DFT results

r2SCAN run on BaIr4In2Sn4 in I-42m finished: in-plane electron effective mass m*ab = 0.68 m₀, electron effective mass along c = 0.70 m₀
r2SCAN run on CrTlP2S7 in No. 5 finished: b-axis electron effective mass = 1.6 m₀, electron effective mass along c = 9.1 m₀, effective mass of electrons normal to the (100) plane = 29 m₀
r2SCAN+rVV10 run on C14H18N4Se2 in No. 2 finished: electron effective mass m* along a direction tilted 4° from the reciprocal axis b* = 8.1 m₀, electron mass 7° off the a-axis = 9.8 m₀
r2SCAN+rVV10 run on GeO2N in No. 10 finished: b-axis electron effective mass = 0.34 m₀, electron mass 3° off the a-axis = 0.53 m₀, electron effective mass at 3° from the normal to the ab plane = 13 m₀
r2SCAN+rVV10 run on C16H13NO7Zn in No. 2 finished: electron effective mass along a direction 5° from [001] = 3.8 m₀, electron effective mass along a direction 10° from [1−10] = 15 m₀, electron effective mass along a direction 8° from [110] = 33 m₀
r2SCAN+rVV10 run on C2H10Co2F4N2O6P2 in No. 15 finished: electron effective mass along a direction 19° from [101] = 23 m₀
r2SCAN+rVV10 run on In2AuAgS4 in No. 121 finished: in-plane electron effective mass m*ab = 0.053 m₀, electron effective mass along c = 0.13 m₀
r2SCAN run on W2EuTlO8 in No. 15 finished: effective electron mass at 12° to the a* axis = 7.8 m₀, b-axis electron effective mass = 16 m₀, electron effective mass along a direction 12° from [001] = 27 m₀
r2SCAN run on AlBe3H9 in No. 9 finished: b-axis electron effective mass = 0.38 m₀, me* (⊥ ab) = 0.51 m₀, effective electron mass in the a direction = 1.2 m₀
r2SCAN+rVV10 run on ULa2NaSe6 in No. 146 finished: in-plane electron effective mass m*ab = 8.4 m₀
r2SCAN+rVV10 run on Be2MgTe3 in No. 9 finished: effective electron mass at 35° to the a* axis = 0.29 m₀, b-axis electron effective mass = 0.33 m₀, electron effective mass along a direction 35° from [001] = 0.68 m₀
r2SCAN+rVV10 run on NH4CaBr3 in No. 62 finished: b-axis electron effective mass = 0.36 m₀, effective electron mass in the a direction = 0.40 m₀, electron effective mass along c = 0.41 m₀